Computed values

* InP (110) surface, bare before adsorption, with 10.9 × 10¹⁴ Br atoms/cm² adsorbed, removal of one surface atom as InBr2(g), in-plane supercell area: 1.47 nm2: rev-vdW-DF2//r2SCAN+rVV10 (remark: not checked against measurements; a rebuilt layer, which a real surface needn't reach; an upper bound) minimum removal energy over the sites sampled, any ligands coming from the surface 2.33 eV
* monoclinic ZrO₂ in P2₁/c, no. 14, lanthanum-niobium pair (La_{Zr}–Nb_{Zr}), charge 0, atom: Nb with 7 O at 1.88 to 2.26 Å, part of the defect: HSE06 ΔSCF on r2SCAN geometries (remark: such values missed their lab check, which had only other elements) Nb 3d core-level shift with respect to Nb_Zr in the +1 charge state -0.32 eV
* post-reactive complex for Al(CH₃)₂Cl + TiCl₄ → Al(CH₃)Cl₂ + Ti(CH₃)Cl₃ (ligand exchange, gas phase), total electron spin 0: PW6B95-D3(BJ)//ωB97X-D3(BJ) (remark: not checked against measurements) H_rel (298 K, separated reactants as zero) -71.4 kJ/mol
* bare GaAs(110), C atom (bonded to O and 2 C; one of 2 alike) of intact adsorbed acetylacetone (enol), coverage 0.74 per nm²: PBEsol ΔSCF on r2SCAN+rVV10 geometries (remark: not checked against measurements; less sure, as electrons probably drifted into a level that the hole pulls down) ΔE_B C 1s vs. gas-phase Hacac C bonded to O and 2 C (C–O 1.25 Å, C–C 1.43–1.50 Å) -1.13 eV
* monolayer PtSe2 on a polar monolayer of CuGaP2Se6, √3×√3 on 1×1 cells, rotated by 30°, the polar layer strained to fit, the polar layer's dipole towards PtSe2, which lies on its side with the Cu: HSE06 on r2SCAN+rVV10 geometries (remark: not checked against measurements) valence band maximum of PtSe₂ relative to that of the polar layer 0.116 eV, PtSe₂ VBM with respect to the vacuum level below the polar layer -6.379 eV, conduction band discontinuity, E_c(PtSe₂) − E_c(polar layer) 0.085 eV, PtSe₂ CBM referenced to the vacuum level on the polar-layer side -4.464 eV
* Au_Ta substitutional defect in amorphous TaB₂, avg. over sites: RPBE on r2SCAN geometries (remark: not checked against measurements; a learned potential made the glass; some hops end in hardly any well; sites were chosen for an easy hop of the host's atom) vacancy-mediated migration barrier into an adjacent Ta vacancy 0.34 eV
* amorphous In-Ga-Zn-O (In:Ga:Zn = 3:1:1), Zn atom (bonded to 4 O at 1.93 to 2.07 Å), quenched structure 5, no defects: r2SCAN with semicore states (remark: such values missed their lab check; a learned potential made the glass) ⁶⁷Zn quadrupolar coupling constant C_Q -20.3 MHz
* zircon-type ZrSiO₄, yttrium-vacancy pair (Y_{Zr}–V_{O}), ground-state structure at each charge state q: HSE06 (remark: not checked against measurements) lowest principal value of the defect elastic dipole, q = -1, Fermi energy at the valence-band maximum (expansion positive) 2.9 eV, middle of the three eigenvalues of the elastic dipole P, charge state q = -1, Fermi level pinned at the VBM, P > 0 for expansion 7.3 eV, largest principal value of the elastic dipole tensor in charge state -1 with the Fermi level at the VBM (positive for lattice expansion) 8.1 eV
* aqueous-phase [Mn(H₂PO₄)(OH)(H₂O)₄]+, octahedral, quintet, ligand bound by 1 phosphoryl O, protonated at phosphoryl O ×2; ligand, in any protonation state: phosphate: ωB97M-V/SMD//B3LYP-D4 with no outer waters net atomic charge of manganese from intrinsic atomic orbitals 1.70 e, q_IAO(H₂PO₄ ligand) -0.69 e, mean IAO fragment charge per aquo ligand 0.12 e, hydroxide ligand IAO charge -0.48 e, q_IAO(most positive H) 0.445 e, N_α − N_β on Mn 3.85
* transition state of the gas-phase ligand exchange Ti(CH3)2Cp2 + AlCl3 → Ti(CH3)2CpCl + AlCpCl2, step 1 of 2 on the singlet surface: ωB97X-D3(BJ) r_Ti–C (bond cleaved in the reaction) 2.32 angstrom, Mayer bond order of the Ti–C bond broken in the reaction 0.89, r_Al–Cl (bond cleaved in the reaction) 2.12 angstrom, Mayer bond order of the Al–Cl bond broken in the reaction 1.05, Ti–Cl separation for the bond created by the reaction 3.83 angstrom, Ti-Cl MBO (bond formed on reaction) 0.07
* Re_5 on clean C54 TiSi₂(001), lowest-lying isomer found, unreacted with the support: RPBE (remark: the same calculation in r2SCAN+rVV10 missed its lab check; rests on an intact structure that is metastable against reacting with the surface; the thin slab distorts; the surface is metastable, as it has a lower form) energy gain per atom on clustering of isolated adatoms (positive if clustering is favorable) 0.81 eV, energy required to detach a single atom from the cluster onto the bare surface as an isolated adatom 0.66 eV, ΔE per atom relative to bulk metal 1.24 eV, binding energy per atom relative to free atoms (positive = bound) 5.80 eV, fragmentation energy into adsorbed clusters of 3 and 2 atoms 2.07 eV
* •C≡Si_3 centre near the polar-face 4H-SiC/SiO₂ interface, 0.8 Å into the 4H-SiC from interface 2, the C face, (000-1), of 4H-SiC against SiO2, total charge -1, reaction: C-H + H in a bond of the channel → bare C + H2: r2SCAN (remark: one path at one site in one model; the bonds that change differ from those named; only one step of a longer route, starting from an intermediate; the same calculation in HSE06 missed its lab check) energy of the initial state relative to the neutral dangling bond alone, H2 in the gas and an electron at the conduction edge of 4H-SiC -2.61 eV